Simulation summary

Crystal  Space group  System  lab value  Functional  Result
zinc-blende gallium antimonide  F-43m  shear strain of +1.2% between the [001] and [110] directions  unstrained GaSb (zincblende, F-43m): thermal conductivity = 0.33 W/(cm K)  DFT (PBEsol)  lowest zone-center optical phonon frequency (negative if imaginary) 218.2 cm^-1; κl,avg (300 K) 32.11 W/(m K); average lattice thermal conductivity of the isotopically pure crystal at room temperature 32.95 W/(m K)
beta-YDS  C2/m  -  Y2Si2O7 (phase not stated): refractive index = 1.738 (at 589 nm, middle principal value)  DFT (PBEsol)  lowest zone-center optical phonon frequency (negative if imaginary) 110.3 cm^-1; average ε∞ 3.284; orientationally averaged refractive index in the long-wavelength limit 1.812